{"formula": "a free-standing (100) film of 6 cation layers cut from polar orthorhombic (Pca21) Hf0.5Zr0.5O2", "case": "polar axis c, Hf and Zr in alternate planes, 1×2 cell, bare, doped with 2 Lu for Hf and 1 O vacancy per 51 Å² cell, dopants in the outermost cation layer at the face with the lower vacuum level before doping", "xc": "r²SCAN+rVV10", "remark": "not checked against measurements; the doped film is only metastable", "Lu incorporation energy from bixbyite Lu2O3 with monoclinic HfO2 formed [eV per Lu]": 0.201, "change with doping in E_vac(high) − E_vac(low), with high and low denoting the faces as ranked before doping [eV]": 0.68}